Relaxed structures from a DFT study of AlH(CH3)2Cl adsorbed on Al/Cu-terminated η2-CuAl(001) (axes b < c < a)

They can include metastable forms and reference structures, such as a clean host or a free molecule. Learned potentials proposed many of the starting structures, and made any amorphous part.

A slab (Al61C2ClCu55H7), relaxed in rev-vdW-DF2 with the first 80 atoms held:
126
Lattice="11.861 0 0 -5.7262 10.3872 0 0 0 30" pbc="T T F"
Al 3.222 1.439 6
Cu 5.719 1.651 6.026
Al -0.295 3.516 6
Cu 2.202 3.728 6.026
Al 8.048 5.594 6
Cu -1.315 5.806 6.026
Al 4.531 7.671 6
Cu 7.028 7.883 6.026
Al 1.013 9.749 6
Cu 3.511 9.961 6.026
Al 8.217 1.863 6.053
Al 4.699 3.94 6.053
Al 1.182 6.018 6.053
Al -2.335 8.095 6.053
Al 6.008 10.173 6.053
Cu 1.074 1.818 7.314
Cu 9.417 3.895 7.314
Cu 5.9 5.973 7.314
Cu 2.382 8.05 7.314
Cu -1.135 10.128 7.314
Cu 10.333 1.429 7.399
Cu 6.815 3.507 7.399
Cu 3.298 5.584 7.399
Cu -0.219 7.662 7.399
Cu -3.737 9.739 7.399
Al 5.745 1.694 8.638
Al 2.228 3.772 8.638
Al -1.29 5.849 8.638
Al 7.054 7.926 8.638
Al 3.536 10.004 8.638
Al 2.954 0.985 8.86
Al -0.563 3.063 8.86
Al 7.78 5.14 8.86
Al 4.263 7.217 8.86
Al 0.745 9.295 8.86
Al 0.163 0.276 9.083
Al 8.507 2.353 9.083
Al 4.989 4.431 9.083
Al 1.472 6.508 9.083
Al -2.046 8.586 9.083
Cu 7.436 0.541 10.321
Cu 3.919 2.618 10.321
Cu 0.401 4.696 10.321
Cu -3.116 6.773 10.321
Cu 5.227 8.851 10.321
Cu 4.834 0.152 10.406
Cu 1.317 2.229 10.406
Cu -2.201 4.307 10.406
Cu 6.143 6.384 10.406
Cu 2.625 8.462 10.406
Al 9.552 0.107 11.668
Cu 0.189 0.319 11.694
Al 2.686 0.531 11.72
Al 6.035 2.185 11.668
Cu 8.532 2.397 11.694
Al -0.832 2.608 11.72
Al 2.517 4.262 11.668
Cu 5.015 4.474 11.694
Al 7.512 4.686 11.72
Al -1 6.34 11.668
Cu 1.497 6.551 11.694
Al 3.995 6.763 11.72
Al -4.518 8.417 11.668
Cu -2.02 8.629 11.694
Al 0.477 8.841 11.72
Cu 7.404 0.486 12.982
Cu 3.886 2.564 12.982
Cu 0.369 4.641 12.982
Cu -3.148 6.718 12.982
Cu 5.195 8.796 12.982
Cu 4.802 0.097 13.067
Cu 1.284 2.175 13.067
Cu -2.233 4.252 13.067
Cu 6.111 6.33 13.067
Cu 2.593 8.407 13.067
Al 0.214 0.362 14.305
Al 8.557 2.44 14.305
Al 5.04 4.517 14.305
Al 1.523 6.595 14.305
Al -1.995 8.672 14.305
Al 2.255 3.844 14.519
Al -1.245 5.925 14.537
Al 7.103 7.989 14.522
Al 5.796 1.738 14.556
Al 3.546 10.067 14.566
Al 2.943 1.033 14.721
Al -0.544 3.111 14.744
Al 7.813 5.185 14.739
Al 4.305 7.23 14.711
Al 0.781 9.342 14.763
Cu 6.769 3.354 16.044
Cu 10.22 1.312 16.067
Cu 4.151 3.046 16.114
Cu 3.201 5.443 16.057
Cu -0.291 7.54 16.088
Cu 5.478 9.266 16.111
Cu -3.812 9.59 16.066
Cu 7.708 0.975 16.24
Cu 0.648 5.14 16.189
Cu -2.844 7.213 16.192
Al 0.551 0.968 17.113
Al 5.408 5.103 17.099
Al 1.92 7.264 17.127
Al -1.59 9.345 17.141
Cu 3.005 1.142 17.218
Cu -0.503 3.197 17.241
Cu 7.861 5.27 17.229
Cu 4.375 7.333 17.191
Al 1.985 3.376 17.293
Al -1.57 5.381 17.265
Al 6.821 7.53 17.287
Cu 0.88 9.49 17.298
Al 5.458 1.412 17.407
Al 8.819 2.908 17.503
Al 3.423 9.617 17.464
H 5.964 1.916 18.924
Al 7.407 0.845 19.207
Cl 3.99 10.16 19.597
C 8.432 2.671 19.667
H 9.512 2.897 19.727
H 7.854 3.605 19.742
H 8.281 2.16 20.641
H 5.555 0 20.802
H 1.192 9.236 20.774
C 0.926 10.304 20.78
H 7.045 0.344 21.719

A slab (Al61C2ClCu55H7), relaxed in rev-vdW-DF2 with the first 80 atoms held:
126
Lattice="11.861 0 0 -5.7262 10.3872 0 0 0 30" pbc="T T F"
Al 3.222 1.439 6
Cu 5.719 1.651 6.026
Al -0.295 3.516 6
Cu 2.202 3.728 6.026
Al 8.048 5.594 6
Cu -1.315 5.806 6.026
Al 4.531 7.671 6
Cu 7.028 7.883 6.026
Al 1.013 9.749 6
Cu 3.511 9.961 6.026
Al 8.217 1.863 6.053
Al 4.699 3.94 6.053
Al 1.182 6.018 6.053
Al -2.335 8.095 6.053
Al 6.008 10.173 6.053
Cu 1.074 1.818 7.314
Cu 9.417 3.895 7.314
Cu 5.9 5.973 7.314
Cu 2.382 8.05 7.314
Cu -1.135 10.128 7.314
Cu 10.333 1.429 7.399
Cu 6.815 3.507 7.399
Cu 3.298 5.584 7.399
Cu -0.219 7.662 7.399
Cu -3.737 9.739 7.399
Al 5.745 1.694 8.638
Al 2.228 3.772 8.638
Al -1.29 5.849 8.638
Al 7.054 7.926 8.638
Al 3.536 10.004 8.638
Al 2.954 0.985 8.86
Al -0.563 3.063 8.86
Al 7.78 5.14 8.86
Al 4.263 7.217 8.86
Al 0.745 9.295 8.86
Al 0.163 0.276 9.083
Al 8.507 2.353 9.083
Al 4.989 4.431 9.083
Al 1.472 6.508 9.083
Al -2.046 8.586 9.083
Cu 7.436 0.541 10.321
Cu 3.919 2.618 10.321
Cu 0.401 4.696 10.321
Cu -3.116 6.773 10.321
Cu 5.227 8.851 10.321
Cu 4.834 0.152 10.406
Cu 1.317 2.229 10.406
Cu -2.201 4.307 10.406
Cu 6.143 6.384 10.406
Cu 2.625 8.462 10.406
Al 9.552 0.107 11.668
Cu 0.189 0.319 11.694
Al 2.686 0.531 11.72
Al 6.035 2.185 11.668
Cu 8.532 2.397 11.694
Al -0.832 2.608 11.72
Al 2.517 4.262 11.668
Cu 5.015 4.474 11.694
Al 7.512 4.686 11.72
Al -1 6.34 11.668
Cu 1.497 6.551 11.694
Al 3.995 6.763 11.72
Al -4.518 8.417 11.668
Cu -2.02 8.629 11.694
Al 0.477 8.841 11.72
Cu 7.404 0.486 12.982
Cu 3.886 2.564 12.982
Cu 0.369 4.641 12.982
Cu -3.148 6.718 12.982
Cu 5.195 8.796 12.982
Cu 4.802 0.097 13.067
Cu 1.284 2.175 13.067
Cu -2.233 4.252 13.067
Cu 6.111 6.33 13.067
Cu 2.593 8.407 13.067
Al 0.214 0.362 14.305
Al 8.557 2.44 14.305
Al 5.04 4.517 14.305
Al 1.523 6.595 14.305
Al -1.995 8.672 14.305
Al 5.787 1.76 14.53
Al 2.27 3.843 14.527
Al 7.095 7.994 14.527
Al 3.573 10.067 14.537
Al -1.262 5.905 14.554
Al -0.518 3.096 14.744
Al 7.782 5.191 14.732
Al 4.291 7.263 14.741
Al 0.77 9.342 14.743
Al 2.986 1.035 14.756
Cu 10.248 1.295 16.074
Cu 6.737 3.365 16.068
Cu 0.633 5.132 16.146
Cu 3.197 5.463 16.066
Cu -0.275 7.51 16.073
Cu -3.817 9.601 16.067
Cu 7.704 0.982 16.185
Cu 4.174 3.057 16.174
Cu -2.842 7.197 16.166
Cu 5.485 9.291 16.173
Al 0.586 1.003 17.116
Al 8.952 3.109 17.126
Al 5.402 5.144 17.114
Al -1.62 9.285 17.119
Cu -0.47 3.235 17.246
Cu 7.874 5.301 17.221
Cu 4.357 7.364 17.232
Cu 0.834 9.44 17.237
Cu 3.046 1.141 17.261
Al 5.519 1.3 17.299
Al 1.996 3.407 17.301
Al 6.835 7.538 17.298
Al 3.277 9.557 17.282
Al 1.841 7.122 17.377
Al -1.478 5.536 17.485
H 1.608 6.526 18.949
Cl -1.335 6.254 19.732
Al 0.853 6.543 20.47
H 0.576 9.103 20.479
H 1.193 3.998 20.673
C 0.944 8.355 21.2
C 1.414 4.867 21.314
H 2.498 4.864 21.516
H 1.981 8.629 21.457
H 0.343 8.456 22.118
H 0.901 4.705 22.275

A slab (Al61C2ClCu55H7), relaxed in rev-vdW-DF2 with the first 80 atoms held:
126
Lattice="11.861 0 0 -5.7262 10.3872 0 0 0 30" pbc="T T F"
Al 3.222 1.439 6
Cu 5.719 1.651 6.026
Al -0.295 3.516 6
Cu 2.202 3.728 6.026
Al 8.048 5.594 6
Cu -1.315 5.806 6.026
Al 4.531 7.671 6
Cu 7.028 7.883 6.026
Al 1.013 9.749 6
Cu 3.511 9.961 6.026
Al 8.217 1.863 6.053
Al 4.699 3.94 6.053
Al 1.182 6.018 6.053
Al -2.335 8.095 6.053
Al 6.008 10.173 6.053
Cu 1.074 1.818 7.314
Cu 9.417 3.895 7.314
Cu 5.9 5.973 7.314
Cu 2.382 8.05 7.314
Cu -1.135 10.128 7.314
Cu 10.333 1.429 7.399
Cu 6.815 3.507 7.399
Cu 3.298 5.584 7.399
Cu -0.219 7.662 7.399
Cu -3.737 9.739 7.399
Al 5.745 1.694 8.638
Al 2.228 3.772 8.638
Al -1.29 5.849 8.638
Al 7.054 7.926 8.638
Al 3.536 10.004 8.638
Al 2.954 0.985 8.86
Al -0.563 3.063 8.86
Al 7.78 5.14 8.86
Al 4.263 7.217 8.86
Al 0.745 9.295 8.86
Al 0.163 0.276 9.083
Al 8.507 2.353 9.083
Al 4.989 4.431 9.083
Al 1.472 6.508 9.083
Al -2.046 8.586 9.083
Cu 7.436 0.541 10.321
Cu 3.919 2.618 10.321
Cu 0.401 4.696 10.321
Cu -3.116 6.773 10.321
Cu 5.227 8.851 10.321
Cu 4.834 0.152 10.406
Cu 1.317 2.229 10.406
Cu -2.201 4.307 10.406
Cu 6.143 6.384 10.406
Cu 2.625 8.462 10.406
Al 9.552 0.107 11.668
Cu 0.189 0.319 11.694
Al 2.686 0.531 11.72
Al 6.035 2.185 11.668
Cu 8.532 2.397 11.694
Al -0.832 2.608 11.72
Al 2.517 4.262 11.668
Cu 5.015 4.474 11.694
Al 7.512 4.686 11.72
Al -1 6.34 11.668
Cu 1.497 6.551 11.694
Al 3.995 6.763 11.72
Al -4.518 8.417 11.668
Cu -2.02 8.629 11.694
Al 0.477 8.841 11.72
Cu 7.404 0.486 12.982
Cu 3.886 2.564 12.982
Cu 0.369 4.641 12.982
Cu -3.148 6.718 12.982
Cu 5.195 8.796 12.982
Cu 4.802 0.097 13.067
Cu 1.284 2.175 13.067
Cu -2.233 4.252 13.067
Cu 6.111 6.33 13.067
Cu 2.593 8.407 13.067
Al 0.214 0.362 14.305
Al 8.557 2.44 14.305
Al 5.04 4.517 14.305
Al 1.523 6.595 14.305
Al -1.995 8.672 14.305
Al 2.271 3.845 14.529
Al -1.252 5.916 14.53
Al 7.093 7.992 14.532
Al 3.574 10.069 14.53
Al 5.779 1.751 14.554
Al 2.955 1.038 14.737
Al 7.808 5.185 14.746
Al 4.289 7.26 14.739
Al 0.79 9.319 14.732
Al -0.533 3.115 14.756
Cu 10.252 1.293 16.065
Cu 6.705 3.39 16.078
Cu 3.246 5.435 16.076
Cu -0.306 7.523 16.067
Cu -3.814 9.597 16.072
Cu 7.678 0.983 16.16
Cu 4.184 3.04 16.151
Cu 0.665 5.13 16.177
Cu -2.86 7.217 16.184
Cu 5.486 9.289 16.173
Al 0.591 0.993 17.117
Al 8.915 3.063 17.112
Al 1.897 7.215 17.111
Al -1.603 9.333 17.135
Cu 3.049 1.145 17.234
Cu 7.858 5.287 17.242
Cu 4.347 7.37 17.228
Cu 0.842 9.449 17.223
Cu -0.471 3.217 17.26
Al 2.019 3.387 17.308
Al -1.528 5.457 17.298
Al 6.788 7.483 17.272
Al 3.3 9.628 17.305
Al 5.344 5.048 17.408
Al 5.55 1.364 17.454
H 5.928 1.849 19.027
Cl 4.836 4.617 19.694
H 8.191 3.83 20.132
Al 5.889 2.716 20.492
H 8.383 2.255 20.939
C 7.755 3.16 20.892
H 3.634 1.655 21.123
C 4.591 1.816 21.645
H 7.845 3.671 21.864
H 4.962 0.83 21.967
H 4.378 2.399 22.555

A slab (Al61C2ClCu55H7), relaxed in rev-vdW-DF2 with the first 80 atoms held:
126
Lattice="11.861 0 0 -5.7262 10.3872 0 0 0 30" pbc="T T F"
Al 3.222 1.439 6
Cu 5.719 1.651 6.026
Al -0.295 3.516 6
Cu 2.202 3.728 6.026
Al 8.048 5.594 6
Cu -1.315 5.806 6.026
Al 4.531 7.671 6
Cu 7.028 7.883 6.026
Al 1.013 9.749 6
Cu 3.511 9.961 6.026
Al 8.217 1.863 6.053
Al 4.699 3.94 6.053
Al 1.182 6.018 6.053
Al -2.335 8.095 6.053
Al 6.008 10.173 6.053
Cu 1.074 1.818 7.314
Cu 9.417 3.895 7.314
Cu 5.9 5.973 7.314
Cu 2.382 8.05 7.314
Cu -1.135 10.128 7.314
Cu 10.333 1.429 7.399
Cu 6.815 3.507 7.399
Cu 3.298 5.584 7.399
Cu -0.219 7.662 7.399
Cu -3.737 9.739 7.399
Al 5.745 1.694 8.638
Al 2.228 3.772 8.638
Al -1.29 5.849 8.638
Al 7.054 7.926 8.638
Al 3.536 10.004 8.638
Al 2.954 0.985 8.86
Al -0.563 3.063 8.86
Al 7.78 5.14 8.86
Al 4.263 7.217 8.86
Al 0.745 9.295 8.86
Al 0.163 0.276 9.083
Al 8.507 2.353 9.083
Al 4.989 4.431 9.083
Al 1.472 6.508 9.083
Al -2.046 8.586 9.083
Cu 7.436 0.541 10.321
Cu 3.919 2.618 10.321
Cu 0.401 4.696 10.321
Cu -3.116 6.773 10.321
Cu 5.227 8.851 10.321
Cu 4.834 0.152 10.406
Cu 1.317 2.229 10.406
Cu -2.201 4.307 10.406
Cu 6.143 6.384 10.406
Cu 2.625 8.462 10.406
Al 9.552 0.107 11.668
Cu 0.189 0.319 11.694
Al 2.686 0.531 11.72
Al 6.035 2.185 11.668
Cu 8.532 2.397 11.694
Al -0.832 2.608 11.72
Al 2.517 4.262 11.668
Cu 5.015 4.474 11.694
Al 7.512 4.686 11.72
Al -1 6.34 11.668
Cu 1.497 6.551 11.694
Al 3.995 6.763 11.72
Al -4.518 8.417 11.668
Cu -2.02 8.629 11.694
Al 0.477 8.841 11.72
Cu 7.404 0.486 12.982
Cu 3.886 2.564 12.982
Cu 0.369 4.641 12.982
Cu -3.148 6.718 12.982
Cu 5.195 8.796 12.982
Cu 4.802 0.097 13.067
Cu 1.284 2.175 13.067
Cu -2.233 4.252 13.067
Cu 6.111 6.33 13.067
Cu 2.593 8.407 13.067
Al 0.214 0.362 14.305
Al 8.557 2.44 14.305
Al 5.04 4.517 14.305
Al 1.523 6.595 14.305
Al -1.995 8.672 14.305
Al 5.788 1.767 14.525
Al 2.265 3.84 14.529
Al -1.252 5.912 14.537
Al 7.093 7.995 14.527
Al 3.571 10.056 14.554
Al -0.534 3.107 14.744
Al 7.806 5.187 14.741
Al 4.306 7.244 14.732
Al 0.753 9.351 14.744
Al 2.982 1.037 14.756
Cu 7.706 0.955 16.148
Cu 10.227 1.307 16.073
Cu 6.759 3.359 16.068
Cu 3.212 5.447 16.068
Cu -0.296 7.522 16.073
Cu -3.82 9.602 16.068
Cu 4.179 3.054 16.174
Cu 0.658 5.143 16.185
Cu -2.855 7.212 16.174
Cu 5.466 9.295 16.166
Al 0.57 0.986 17.119
Al 5.415 5.136 17.114
Al 1.918 7.262 17.125
Al -1.614 9.306 17.116
Cu -0.479 3.211 17.238
Cu 7.863 5.294 17.232
Cu 4.359 7.376 17.22
Cu 0.85 9.459 17.244
Cu 3.046 1.141 17.26
Al 5.536 1.314 17.297
Al 1.991 3.383 17.299
Al -1.556 5.406 17.282
Al 6.819 7.548 17.298
Al 8.866 2.972 17.38
Al 3.352 9.685 17.483
H 8.472 2.498 18.962
Cl 3.917 10.165 19.726
H 6.36 0.738 20.465
Al 8.72 1.775 20.478
H -0.814 2.844 20.71
C 6.927 1.379 21.16
H 6.342 2.3 21.316
C 10.171 2.736 21.371
H -2.006 3.749 21.667
H 6.971 0.851 22.126
H 10.506 2.218 22.284

A slab (Al61C2ClCu55H7), relaxed in rev-vdW-DF2 with the first 80 atoms held:
126
Lattice="11.861 0 0 -5.7262 10.3872 0 0 0 30" pbc="T T F"
Al 3.222 1.439 6
Cu 5.719 1.651 6.026
Al -0.295 3.516 6
Cu 2.202 3.728 6.026
Al 8.048 5.594 6
Cu -1.315 5.806 6.026
Al 4.531 7.671 6
Cu 7.028 7.883 6.026
Al 1.013 9.749 6
Cu 3.511 9.961 6.026
Al 8.217 1.863 6.053
Al 4.699 3.94 6.053
Al 1.182 6.018 6.053
Al -2.335 8.095 6.053
Al 6.008 10.173 6.053
Cu 1.074 1.818 7.314
Cu 9.417 3.895 7.314
Cu 5.9 5.973 7.314
Cu 2.382 8.05 7.314
Cu -1.135 10.128 7.314
Cu 10.333 1.429 7.399
Cu 6.815 3.507 7.399
Cu 3.298 5.584 7.399
Cu -0.219 7.662 7.399
Cu -3.737 9.739 7.399
Al 5.745 1.694 8.638
Al 2.228 3.772 8.638
Al -1.29 5.849 8.638
Al 7.054 7.926 8.638
Al 3.536 10.004 8.638
Al 2.954 0.985 8.86
Al -0.563 3.063 8.86
Al 7.78 5.14 8.86
Al 4.263 7.217 8.86
Al 0.745 9.295 8.86
Al 0.163 0.276 9.083
Al 8.507 2.353 9.083
Al 4.989 4.431 9.083
Al 1.472 6.508 9.083
Al -2.046 8.586 9.083
Cu 7.436 0.541 10.321
Cu 3.919 2.618 10.321
Cu 0.401 4.696 10.321
Cu -3.116 6.773 10.321
Cu 5.227 8.851 10.321
Cu 4.834 0.152 10.406
Cu 1.317 2.229 10.406
Cu -2.201 4.307 10.406
Cu 6.143 6.384 10.406
Cu 2.625 8.462 10.406
Al 9.552 0.107 11.668
Cu 0.189 0.319 11.694
Al 2.686 0.531 11.72
Al 6.035 2.185 11.668
Cu 8.532 2.397 11.694
Al -0.832 2.608 11.72
Al 2.517 4.262 11.668
Cu 5.015 4.474 11.694
Al 7.512 4.686 11.72
Al -1 6.34 11.668
Cu 1.497 6.551 11.694
Al 3.995 6.763 11.72
Al -4.518 8.417 11.668
Cu -2.02 8.629 11.694
Al 0.477 8.841 11.72
Cu 7.404 0.486 12.982
Cu 3.886 2.564 12.982
Cu 0.369 4.641 12.982
Cu -3.148 6.718 12.982
Cu 5.195 8.796 12.982
Cu 4.802 0.097 13.067
Cu 1.284 2.175 13.067
Cu -2.233 4.252 13.067
Cu 6.111 6.33 13.067
Cu 2.593 8.407 13.067
Al 0.214 0.362 14.305
Al 8.557 2.44 14.305
Al 5.04 4.517 14.305
Al 1.523 6.595 14.305
Al -1.995 8.672 14.305
Al 5.788 1.768 14.529
Al -1.251 5.913 14.53
Al 7.093 7.993 14.532
Al 3.576 10.069 14.53
Al 2.26 3.829 14.555
Al 3 1.012 14.737
Al -0.564 3.113 14.732
Al 7.804 5.184 14.739
Al 4.289 7.264 14.746
Al 0.776 9.347 14.756
Cu 10.254 1.287 16.067
Cu 6.71 3.389 16.076
Cu 3.249 5.431 16.079
Cu -0.3 7.525 16.065
Cu -3.824 9.603 16.072
Cu 7.689 0.982 16.177
Cu 4.16 3.055 16.151
Cu 0.672 5.121 16.16
Cu -2.857 7.212 16.173
Cu 5.492 9.29 16.184
Al 0.604 1.025 17.135
Al 8.92 3.067 17.111
Al 1.896 7.209 17.111
Al -1.624 9.307 17.117
Cu 3.048 1.146 17.234
Cu -0.475 3.222 17.223
Cu 7.873 5.287 17.227
Cu 4.354 7.357 17.241
Al 5.509 1.327 17.308
Al -1.505 5.461 17.305
Al 6.794 7.48 17.273
Cu 0.836 9.451 17.26
Al 3.308 9.607 17.297
Al 5.358 5.04 17.408
Al 2.033 3.442 17.457
H 2.274 4.003 19.032
Cl 5.225 4.387 19.692
H 2.922 6.961 20.096
Al 3.053 4.411 20.491
C 2.55 6.267 20.868
H 1.455 6.386 20.924
H 3.195 1.932 21.157
C 2.887 2.858 21.669
H 2.964 6.604 21.832
H 1.847 2.722 22.004
H 3.511 2.961 22.571
